Computed values

Crystal; Space group; System; Method; Remark; Result
CsBF4; Pnma; Ra substituting for Cs, 1 in 4; PBEsol; doubtful: the cell isn't fully relaxed; "net spin magnetization integrated over the cell 0.500 μ_B; maximum local spin moment 0.045 μ_B"
Cl₂IRbSn; P2₁/m; (1 1 0) face, 9.2 Å slab; HSE12; -; computed smallest direct gap 4.286 eV
AsAu₂RbS₄; I222; (1 0 0) face, 9.3 Å slab; GAM; -; computed smallest direct gap 1.696 eV
NaPSe3; C2/m; (010) surface, 11.5 Å film; r²SCAN; -; conduction band minimum below the vacuum level 3.3 eV
Ba₃LiO₉Ta₂; P-3m1; -; rMS-RPBEl; -; density of states within about 0.4 eV of the Fermi energy 0.635 states/eV per atom
BeZn3O4; Pmn21; Cd substituting for Zn (site 2 of 2), 1 in 12; PBEsol; -; substitution energy E_sub 1.2 eV
Ge₂HfO₈Zr; Pm; neutral germanium on the hafnium site (Ge_Hf), 48 atoms per supercell; GW (G₀W₀@PBEsol); -; "computed widest gap in the density of states around EF 3.695 eV; computed energy gap between occupied and unoccupied states 3.695 eV"
AlOs; Pm-3m; -; optB88-vdW; -; mean atomic volume 14 A^3/atom
PdCuGa; I4mm; (100) surface, 6.2 Å film; WC; -; workfunction 4.3 eV
Ba₂CaO₆Ru; Fm-3m; (1 1 0) face, 5.9 Å slab; HSE06; not the ground state; maximum local spin moment 1.087 μ_B
Ca4Bi2Sb; I-42d; In substituting for Bi, 1 in 8; r²SCAN; -; density of states within about 0.4 eV of the Fermi energy 0.197 states/eV per atom
Pt3Ni; R-3m; (11-20) surface, 5.4 Å film; r²SCAN; -; surface energy 2.3 J/m²
Pt₃Rh₈; C2/m; neutral rhodium-site vacancy (V_Rh) (site 2 of 4), in the rhodium-rich limit, using a cell of 33 atoms; r²SCAN; -; formation energy 1.2 eV
Cd₄SeTe₄Zn; Cm; -; MS0; doubtful: it includes the strain energy of another functional's geometry; ΔEf -0.5 eV/atom
CaHgBr2; R-3m; (11-20) surface, 18.7 Å film; LDA; doubtful: the cells may differ in a second way, such as a distortion that only some of them made, so their differences needn't come from the stated change; conduction band minimum below the vacuum level 3.0 eV
Cd₃S₂Te; P6₃mc; (10-10) face, 3.7 Å slab; HISS; -; computed energy gap 2.5 eV
AlAs₂Ga₅Sb₄; Cm; neutral antimony-site vacancy (V_Sb) (site 4 of 4), 36-atom supercell, referenced to the pure elements; r²SCAN; doubtful; formation energy 2.8 eV
AlCuSTe; Cc; (0 1 0) face, 7.9 Å slab; HSE03; -; ionization potential (IP) 5.7 eV
Rh4Ni; Immm; (001) surface, 6.6 Å film; PBEsol; -; "density of states within about 0.2 eV of the Fermi energy 2.005 states/eV per atom; spin polarization ratio near the Fermi energy -1.16 %; maximum local spin moment 0.501 μ_B"
Al₃SiSr; I4mm; antimony dopant on a silicon site (Sb_Si), 1 in every 5 substituted; optB88-vdW; doubtful: it includes the strain energy of another functional's geometry; substitution energy E_sub 0.2 eV
CaRhSi; P4/nmm; (1 0 0) face, 10.2 Å slab; PBEsol; -; "avg. NN distance rNN 2.534 Å; slab thickness between the outermost nuclei 8.836 Å; smallest interatomic separation 2.318 Å"
CaFNSr; R3m; (11-20) face, 9.0 Å slab; r²SCAN; -; ionization potential (IP) 2.6 eV
AlZnZr₂; Amm2; (0 1 0) face, 5.0 Å slab; HSE12s; doubtful: it includes the strain energy of another functional's geometry; surface energy 1.8 J/m²
Sr2CaP2O8; R-3m; -; MACE-MPA-0 (machine-learned potential); -; mean atomic volume 13 A^3/atom
Ba₂Nb₃O₁₂Ta₅; Fmmm; -; vdW-DF-C09; doubtful: it includes the strain energy of another functional's geometry; ΔEf -2.8 eV/atom
TiS3; -; sheet; HSE06; -; conduction band minimum below the vacuum level 4.7 eV
P₂RuSc₆; P-62m; (10-10) face, 6.2 Å slab; PBEsol; -; density of states within about 0.2 eV of the Fermi energy 1.262 states/eV per atom
AsNiPt₅; Pmmm; lead dopant on an arsenic site (Pb_As), 1 in every 4 substituted; PBEsol; -; "density of states within about 0.4 eV of the Fermi energy 1.113 states/eV per atom; net spin magnetization integrated over the cell 0.000 μ_B; maximum local spin moment 0.653 μ_B"
AlCuTi₆; P-6m2; -; r²SCAN; -; "unit-cell parameter a 5.660 Å; unit-cell edge length c 4.633 Å"
ilmenite-type NiO₃Ti; -; lutetium dopant on a titanium site (Lu_Ti), 1 in every 8 substituted; r²SCAN; not the ground state; substitution energy E_sub 1.5 eV
PtCu2; P-3m1; -; PET-MAD-S 1.6 (machine-learned potential); -; mean atomic volume 13 A^3/atom
NiO₆PoSr₂; C2/m; selenium dopant on an oxygen site (Se_O) (5-fold site), 1 in every 18 substituted; r²SCAN; -; "unit-cell parameter a 9.967 Å; b-axis length 5.587 Å; unit-cell edge length c 5.763 Å; ⟨dNN⟩ at the dopant site 2.218 Å; relative change in volume per atom 6.387 %"